Compound & System & Method & Result \\
\hline
intermediate of the gas-phase ligand exchange Pt(MeCp)(CH3)3 + Al(C2H5)3 → Pt(C2H5)(MeCp)(CH3)2 + Al(C2H5)2(CH3) & total spin 0, having both the existing and the new bonds & ωB97X-D3(BJ) & distance between the Al and C atoms that become bonded in the reaction 2.11 Å; Mayer bond order of the Al–C bond formed in the reaction 0.62 \\
reactant complex of the gas-phase ligand exchange Rh(EtCp)(CO)2 + AlCl3 → RhCl(CO)2 + Al(EtCp)Cl2 & singlet state & ωB97X-D3(BJ) & distance between the Al and C atoms that become bonded in the reaction 3.12 Å; Mayer bond order of the Al–C bond formed in the reaction 0.05 \\
activated complex in the gas-phase protolytic reaction between AlH(CH3)(NH2) and NH3 that yields AlH(NH2)2 and CH4 & singlet-state reaction & ωB97X-D3(BJ) & d(Al–C) of the breaking bond 2.17 Å; Mayer bond order of the scissile aluminum–carbon bond 0.60; d(H–N) of the breaking bond 1.33 Å; Mayer bond order of the scissile hydrogen–nitrogen bond 0.41; length of the forming Al–N bond 1.92 Å; Mayer bond order (MBO) of the Al–N bond being formed 0.69 \\